Within DFT (PBE), Ta1 V1 W2 in P2/m is found to have a lowest optical phonon at the zone centre (negative if imaginary) of 131.8 cm⁻¹.

BaSiCO in P3m1 was studied in DFT (PBEsol), where its lowest optical phonon at the zone centre (negative if imaginary) equals 110.8 cm⁻¹.

Be1 Cd1 S1 Se1 in P3m1 was studied in PET-OMAD-S (machine-learned potential), where its lowest optical phonon at the zone centre (negative if imaginary) equals 37.15 cm⁻¹.

Within EAM (force field), fluorite-type Al2Cu in Fm-3m (at 20 GPa) is found to have a lowest optical phonon at the zone centre (negative if imaginary) of 286.4 cm⁻¹.

Within PET-OMat-S (machine-learned potential), SnPbSi6 in R3m (on the lattice of SnGeSi6) is found to have a lowest optical phonon at the zone centre (negative if imaginary) of 31.02 cm⁻¹.

Within PET-OMAD-S (machine-learned potential), Hg1 S2 Te2 Zn3 in P3m1 is found to have a lowest optical phonon at the zone centre (negative if imaginary) of 19.68 cm⁻¹.

Within DFT (PBE), Ca1 Ge1 Mo1 O6 in P312 is found to have a lowest optical phonon at the zone centre (negative if imaginary) of -45.16 cm⁻¹.

S1 Se1 Te1 Zn3 in P3m1 was studied in DFT (PBE), where its lowest optical phonon at the zone centre (negative if imaginary) equals 38.61 cm⁻¹.

Within DFT (PBE), a sheet of InGaSe2 (+1.6% uniaxial strain in its plane, at right angles to a shortest lattice vector) is found to have a lowest optical phonon at the zone centre (negative if imaginary) of 44.13 cm⁻¹.

Ru1 Si2 in Fm-3m was studied in PET-MAD-S 1.6 (machine-learned potential), where its lowest optical phonon at the zone centre (negative if imaginary) equals 206.8 cm⁻¹.

Within DFT (PBEsol), L12 TiAl3 in Pm-3m is found to have a lowest optical phonon at the zone centre (negative if imaginary) of 262.1 cm⁻¹.

Within SevenNet-0 (machine-learned potential), Au1 Ga1 O2 in P3m1 is found to have a lowest optical phonon at the zone centre (negative if imaginary) of -101.6 cm⁻¹.